First-principles data

Within r2SCAN+rVV10, Sr dopant on the Hf site at the 180° (010) domain wall in orthorhombic Pca2_1 HfO2 (with the tetragonal pattern kept and the polar layers in register, charge -2, defect at (0, 0, 0) of the non-polar parent's cell, one defect per 53 Å² of wall, wall moving with oxygen staying in its cation tetrahedron) (remark: not checked against measurements; the wall slides freely from some places; uncorrected for its images' field, which can attract the wall) is found to have a highest overall energy barrier for domain-wall motion past the defect in the easier direction of 0.465 eV and a highest overall energy barrier for domain-wall motion past the defect in the harder direction of 0.483 eV.